Simulation summary

Calculations on monoclinic Ca₂IrInO₆ (calcium iridium indium oxide) in No. 12 with r2SCAN+rVV10 (remark: doubtful: it includes the strain energy of another functional's geometry) yield a formation energy of -2.13 eV/atom.
Calculations on tetragonal Nb₈Tl intermetallic in No. 139 with PET-OMAD-S (machine-learned potential) yield a volume of 18.1 Å³/atom.